Simulation summary

rhombohedral SrAlF₆ (R3̄m) by r2SCAN meta-GGA => plasma frequency 1.12 eV, rms Fermi velocity 1.06 ×10⁵ m/s, resistivity times mean free path 51.6 ×10⁻¹⁶ Ω m², lowest plasma frequency 0.51 eV, highest plasma frequency 1.33 eV, resistivity times mean free path along best axis 38.7 ×10⁻¹⁶ Ω m²
Hf4MnIr3 (I4/mmm) by r2SCAN meta-GGA => plasma frequency 3.95 eV, rms Fermi velocity 4.80 ×10⁵ m/s, resistivity times mean free path 15.7 ×10⁻¹⁶ Ω m², lowest plasma frequency 3.60 eV, highest plasma frequency 4.57 eV, resistivity times mean free path along best axis 11.2 ×10⁻¹⁶ Ω m²
triclinic C₈H₁₈Cl₂N₆O₄Pt (P1̄) by r2SCAN+rVV10 => cohesive energy with spin-orbit coupling 4.36 eV/atom
Ir2CrGe (I4/mmm) by r2SCAN meta-GGA => mean Bader basin volume (Ir) 17.2 Å³, mean Bader basin volume (Cr) 9.1 Å³, mean Bader basin volume (Ge) 11.8 Å³
monoclinic NaOsO₂F₂ (P2₁/c) by r2SCAN shifted to the HSE06 gap => calculated onset above band gap 0.12 eV, onset of direct absorption at 10 per μm 2.23 eV, direct absorption at 589 nm 0.00 per μm, efficiency of an ideal solar cell 0.5 μm thick by direct absorption 18.7 %
KLaVS4 (P-1) by r2SCAN+rVV10 => site moments (V) 0.83 μB
monoclinic K₂Ag₄Se₃ (C2/m) by r2SCAN meta-GGA => elastic constant (C44) 12.3 GPa, elastic constant (C55) 12.4 GPa, elastic constant (C66) 9.7 GPa, elastic constant (C15) -0.7 GPa, elastic constant (C25) 1.1 GPa, elastic constant (C35) -0.8 GPa
rhombohedral NaUSb₂S₆ (R3) by r2SCAN+rVV10 => formation energy -0.87 eV per atom
trigonal CaIn₂Ge₂ (P3̄m1) by r2SCAN meta-GGA => electrons per atom (filled shells, In 5s) 1.0, band centre from the Fermi level (filled shells, In 5s) -6.41 eV, electrons per atom (filled shells, In 5p) 1.8, band centre from the Fermi level (filled shells, In 5p) -4.49 eV, electrons per atom (filled shells, Ge 4s) 1.4, band centre from the Fermi level (filled shells, Ge 4s) -8.57 eV
orthorhombic LaCmZr₂O₇ (Imma) by r2SCAN meta-GGA => nearest neighbours (Zr–O) 2.10 Å, nearest neighbours (Cm–O) 2.30 Å, nearest neighbours (La–O) 2.35 Å
monoclinic K₂MoH₇ (C2/c) by r2SCAN meta-GGA => volume 11.0 Å³ per atom
tetragonal GaAsO₄ (gallium arsenate) (I4₁md) by HSE06 hybrid DFT => calculated band gap 2.39 eV
tetragonal Y₄GeSiS₂ (I4̄m2) by r2SCAN meta-GGA => shear modulus 54.9 GPa, Young's modulus 134 GPa, Poisson ratio 0.22, density 4.62 g/cm³, hydrostatic bulk modulus 78.7 GPa, universal anisotropy index 0.56
tetragonal InGa₂ (I4/mmm) by r2SCAN meta-GGA => absorption of a small sphere in water (400 to 700 nm) 2.5 μm²/μm³, absorption of a small sphere in water (700 to 1350 nm) 0.82 μm²/μm³
rhombohedral Li₂MnSn₃O₈ (R3̄m) by r2SCAN+U => Neel temperature 7.9 K, mean field temperature 12 K, Curie Weiss temperature -15 K, magnon bandwidth 1.4 meV, fastest magnon speed 1.1 km/s, slowest magnon speed 0.43 km/s
trigonal Ag₂ScTi₂S₆ (P3̄1m) by r2SCAN meta-GGA => nearest neighbours (Ti–S) 2.48 Å, nearest neighbours (Sc–S) 2.55 Å, nearest neighbours (Ag–S) 2.73 Å